Calculated properties

[r²SCAN] TaGe2 (P6222), (0001) surface, 4.5 Å film: surface energy per unit area = 1.70 J/m²
[LDA] LiBaAlF6 (11-20) surface (P312), 10.3 Å slab (remark: doubtful: it includes the strain energy of another functional's geometry): surface energy per unit area = 0.68 J/m²
[r²SCAN] Pb3SSe2 (P-3m1), (11-20) surface, 4.3 Å film: surface energy per unit area = 0.23 J/m²
[PET-OMat-S (machine-learned potential)] Ti3MoC4 (1 0 0) surface (I4/mmm), 8.6 Å slab: surface energy per unit area = 1.36 J/m²
[LDA] CsBeF3 (0 0 1) surface (P212121), 19.4 Å slab (remark: doubtful: it includes the strain energy of another functional's geometry): surface energy per unit area = 0.17 J/m²
[r²SCAN] CuAlSe2 (1 0 1) surface (P42/m), 4.2 Å slab: surface energy per unit area = 0.41 J/m²
[HSE12s] Ni3CuAl2 (1 0 0) surface (Cmmm), 5.2 Å slab (remark: doubtful: it includes the strain energy of another functional's geometry): surface energy per unit area = 2.06 J/m²
[PBEsol] TaNb2Mo3 (0 1 0) surface (Amm2), 4.8 Å slab: surface energy per unit area = 3.23 J/m²
[PET-OMat-S (machine-learned potential)] V2In (I4/mmm), (100) surface, 4.7 Å film: surface energy per unit area = 1.81 J/m²
[r²SCAN] KCdBiCl6 (11-20) surface (P312), 3.5 Å slab: surface energy per unit area = 0.23 J/m²
[LDA] Rh5Zn (1 0 1) surface (P4/mmm), 5.2 Å slab (remark: doubtful: it includes the strain energy of another functional's geometry): surface energy per unit area = 2.83 J/m²
[PBEsol] Ta3MnRu2 (1 1 0) surface (P4/mmm), 6.4 Å slab: surface energy per unit area = 2.76 J/m²
[BLYP+D3] Ag3AsS4 (1 0 0) surface (Pmn21), 7.7 Å slab (remark: doubtful: it includes the strain energy of another functional's geometry): surface energy per unit area = 0.66 J/m²
[r2SCAN+SOC] Y6BiSe5 (0 1 0) surface (C2/m), 6.1 Å slab (remark: doubtful: it includes the strain energy of another functional's geometry): surface energy per unit area = 0.95 J/m²
[WC] MoMn2Ga (1 1 0) surface (P4/mmm), 6.3 Å slab (remark: doubtful: it includes the strain energy of another functional's geometry): surface energy per unit area = 2.12 J/m²
[PET-OMat-S (machine-learned potential)] TiMoC (11-20) surface (R3m), 6.0 Å slab: surface energy per unit area = 3.02 J/m²
[r2SCAN+D3(BJ)-ATM] Li2NbO3 (0 1 0) surface (C2/m), 13.2 Å slab: surface energy per unit area = 1.98 J/m²
[HSE06] MgZn2Se3 (1 0 0) surface (I-4m2), 10.1 Å slab: surface energy per unit area = 0.40 J/m²
[AM05] MgY2Au (1 1 0) surface (P4/mmm), 5.2 Å slab (remark: doubtful: it includes the strain energy of another functional's geometry): surface energy per unit area = 1.21 J/m²
[SevenNet-l3i5 (machine-learned potential)] Rb2CaZn2Se4 (0 1 0) surface (C2/m), 6.2 Å slab: surface energy per unit area = 0.42 J/m²
[PBEsol] Co2PtNi4 (1 0 0) surface (Imm2), 5.1 Å slab: surface energy per unit area = 2.62 J/m²
[MACE-MPA-0 (machine-learned potential)] V8Ru (1 1 0) surface (I4/mmm), 18.8 Å slab: surface energy per unit area = 2.64 J/m²
[SevenNet-l3i5 (machine-learned potential)] GaAl2BP4 (11-20) surface (P3m1), 3.7 Å slab: surface energy per unit area = 0.41 J/m²
[mBEEF] Mg6PtAg2 (10-11) surface (P-3m1), 3.7 Å slab (remark: doubtful: it includes the strain energy of another functional's geometry): surface energy per unit area = 0.94 J/m²
[HSEsol] Sr3Pt4Ge2 (0 0 1) surface (C2/m), 8.5 Å slab (remark: doubtful: it includes the strain energy of another functional's geometry): surface energy per unit area = 0.92 J/m²
[PBEsol] Hf4SiP (P4/mcc), (101) surface, 6.0 Å film: surface energy per unit area = 2.28 J/m²
[GAM] In8Sn3 (C2/m), (100) surface, 10.2 Å film (remark: doubtful: it includes the strain energy of another functional's geometry): surface energy per unit area = 0.51 J/m²
[HSEsol] BaNi2Ga2 (1 0 0) surface (I4/mmm), 6.2 Å slab (remark: doubtful: it includes the strain energy of another functional's geometry): surface energy per unit area = 0.97 J/m²
[MACE-MPA-0 (machine-learned potential)] VSnO4 (1 1 0) surface (I41md), 9.2 Å slab: surface energy per unit area = 0.87 J/m²
[PBEsol] Ti2Ru5Al3 (1 1 0) surface (P2/m), 11.1 Å slab: surface energy per unit area = 2.97 J/m²
[r²SCAN] Ba3Ga4Si2 (1 1 0) surface (C2/m), 4.0 Å slab: surface energy per unit area = 0.78 J/m²
[r2SCAN+D4] Ga3N2P (Cmc21), (010) surface, 8.8 Å film: surface energy per unit area = 1.42 J/m²